First-principles data

Calculations on the (121) surface of La3Cu4Ge4 (space group Immm) with r2SCAN meta-GGA (remark: on (121), nearest to Cu) yield a dissociation barrier of adsorbed H$_2$ (r2SCAN) of 0.14 eV and a r2SCAN transition-state energy for H$_2$ dissociation of -0.01 eV.